CoNiGeSi (space group Pmc21)
functional: DFT (PBEsol)
mean density of states in a window of roughly ±0.2 eV centred on EF: 0.367 states/eV per atom

Hf1 S8 Zr3 (space group P-4m2), at 3 gigapascals
functional: HSE06@PBE
calculated band gap: 1.66 eV